Simulation summary

Formula, Space group, Method, Result
monoclinic RbNaInCl3, "P21/m, No. 11", r²SCAN+rVV10, "electrons per atom (filled shells, Rb 4p) 6.0; band centre from the valence band top (filled shells, Rb 4p) -9.84 eV; electrons per atom (filled shells, In 5s) 1.8; band centre from the valence band top (filled shells, In 5s) -2.04 eV; electrons per atom (filled shells, In 5p) 0.9; electrons per atom (filled shells, Cl 3p) 5.7"
Sr4Ce3PaN8, R-3m, r²SCAN, "sizes of spin moments (with spin-orbit coupling, Ce) 0.29 μB; net spin moment (with spin-orbit coupling) 0.92 μB per formula unit"
monoclinic Ba2CuSi2O7, "C2/c, No. 15", r²SCAN, quadrupole coupling size (Cu) 94.8 MHz; highest NQR line (Cu) 47.7 MHz; field gradient Vzz (Si) 3.55 ×10²¹ V/m²; field gradient's asymmetry (Si) 0.48
K2UW3O12, R-3m, HSE, calculated band gap 0.00 eV